Simulation summary

Pd$_{2}$Au$_{7}$CuSn$_{6}$ (Pm), gold-site lithium (Li$_\text{Au}$) (site 6 of 7), 1 in 14 by r²SCAN -> substitution energy E$_{sub}$ -1.1 eV
WMo$_{2}$S$_{6}$ (Cm), sheet, 1 layer by rVV10 -> harmonic average of the effective mass of holes over crystal directions 0.741 m₀
IrB (P-6m2), (11-20) surface, 10.6 Å film by optB86b-vdW -> WF 5.6 eV
TaMo$_{2}$(110) (P4/mmm), 4.5 Å film by HSE (remark: doubtful: it includes the strain energy of another functional's geometry) -> surface energy per unit area 3.2 J/m^2
GaAl6As7 (R3), Si substituting for As (site 1 of 3), 1 in 28 by GGA-PBEsol -> substitution energy E$_{sub}$ 1.9 eV
beta-strontium cyanamide(10$\bar{1}$0), 5.7 Å film by GGA-PBEsol -> surface energy per unit area 1.0 J/m^2
EuCu3Mn4O12 (Im-3) by r²SCAN (remark: not the ground state) -> largest local spin magnetic moment μ$_{spin}$ 6.293 μ_B
CoNi$_{5}$Cu$_{10}$ (Cmmm) by EAM (force field) -> volume 11 Å³ per atom
Ba$_{2}$TiMnSe$_{6}$, (10-10) film, about 12 Å thick by HSE (remark: not the ground state) -> ionization energy 4.3 eV
Fe$_{2}$Ni$_{5}$ (C2/c) by EAM (force field) -> lowest Γ-point phonon frequency excluding acoustic modes (imaginary reported as negative) 116.0 cm^-1
Fe$_{2}$Co$_{2}$Ni (I4mm) by GGA-PBEsol -> net magnetic moment μ 1.7 μB/atom
CdHg$_{2}$Se$_{3}$ (Cc) by r2SCANh -> calculated maximum gap around the Fermi energy 0.388 eV, calculated E$_{LUMO}$ − E$_{HOMO}$ 0.388 eV
Sc$_{2}$ZrAl$_{6}$ (P6/mmm), zirconium-site hafnium (Hf$_\text{Zr}$), 1 in 6 by optPBE-vdW -> substitution energy E$_{sub}$ 0.3 eV
Sr$_{3}$Tl$_{6}$AsP$_{5}$ (Cm) by PET-OMAD-S (machine-learned potential) -> volume 28 Å³ per atom
Pd4Ni (I4/m) by r²SCAN -> volume 14 Å³ per atom
TaNbW14 (Cmmm), neutral Ta-on-W antisite (site 2 of 6), 32-atom cell by r²SCAN -> average outward displacement of the defect's nearest neighbors 0.016 angstrom, displacement d$_{max}$ of the most displaced host atom 0.017 angstrom